DFT results

formula; space group; method; remark; result; lab value
NaCuMn₃Se₄; Cmme; r²SCAN; -; magnetization M 0.00 μB per atom; -
FeOF; Pca2₁; HSE; -; calculated E_gap 4.05 eV; -
VSiSb; P4/nmm; GGA-PBE; -; bulk modulus B 128 GPa; -
Na₄In₃I₁₃; P4̄3m; GGA-PBE; -; "D_calc 1.69 g cm⁻³; signed distance to the hull of all other phases (positive above) 49 meV atom⁻¹; cohesive energy of the solid 2.21 eV atom⁻¹"; -
Sc₂Mn₃Ru; P6₃/mmc; r²SCAN; the magnetic order is undecided; magnetization M 0.00 μB per atom; -
CsS3; P-1; GGA-PBE; -; formation energy -0.56 eV atom⁻¹; -
CoMn₂Fe₃O₈; R3̄m; r²SCAN+U; -; "maximum local magnetic moment 3.99 μ_B; net magnetization 0.68 T; magnetic energy difference ΔE = E_other − EFM (lowest-energy other order) -192 meV per magnetic atom"; -
Dy3Ir3Sb2; Cmcm; GGA-PBE; -; formation energy -0.76 eV atom⁻¹; -
alpha-Fe2O3; R-3c; r²SCAN+U+rVV10; -; "maximum local magnetic moment 3.88 μ_B; net magnetization 0.00 T; magnetic energy difference ΔE = E_other − EFM (lowest-energy other order) -260 meV per magnetic atom"; ordered moment 5 μB (α, corundum, for Fe, approximate, neutron diffraction), saturation magnetisation 0.00276 T (hematite, weak net moment of antiferromagnet)
SrMgAu₂; Fm3̄m; GGA-PBE; -; "D_calc 8.80 g cm⁻³; signed distance to the hull of all other phases (positive above) 111 meV atom⁻¹; cohesive energy of the solid 2.89 eV atom⁻¹; Fermi-level density of states 0.45 per eV per atom"; -
Ir₃Se₅Br; Cm; r²SCAN+rVV10; -; "D_calc 9.58 g cm⁻³; signed distance to the hull of all other phases (positive above) 50 meV atom⁻¹; cohesive energy of the solid 4.55 eV atom⁻¹"; -
FeTcO₃; Pna2₁; HSE; -; "maximum local magnetic moment 3.37 μ_B; net magnetization 0.00 T"; -